DFT results

YAG (yttrium aluminium garnet), strontium atom occupying an yttrium lattice site by r2SCAN with HSE06 band edges + a polaron self-interaction correction (remark: such peaks were too low in GaN; this method missed its lab check on levels) => PL band maximum ħω_max for radiative capture of a CBM electron in charge state 0 3.63 eV